{"compound": "Zr-for-Al substitution at the Σ5 (310)[001] STGB of θ-CuAl₂", "system": "substituting on the most open Al site, one solute atom per 0.91 nm²", "method": "r2SCAN meta-GGA", "remark": "not checked against measurements", "segregation energy from a substitutional site in bulk CuAl2 (negative if bound) [eV]": -0.62}